Simulation summary

crystal & symmetry & system & functional & remark & oxygen-17 hyperfine interaction tensor eigenvalue closest to zero [MHz] & intermediate-magnitude principal value of the ¹⁷O hyperfine tensor [MHz] & ¹⁷O HFC principal value Aii (greatest in magnitude) [MHz] & core-polarization contribution to the ¹⁷O isotropic hyperfine coupling constant [MHz] \\
\hline
HfO2 & Pca21 & interstitial O next to interstitial O, charge -1, spin 1/2, about C1 symmetry, nucleus: O with 1 O at 1.43 Å and 3 Hf at 2.08 to 2.69 Å, part of the defect, 3.0 Å from the atom with the most spin & HSE06 & this charge is never the stable one; the electron may be partly the host's own & 0.38 & 0.48 & -0.66 & 0.05 \\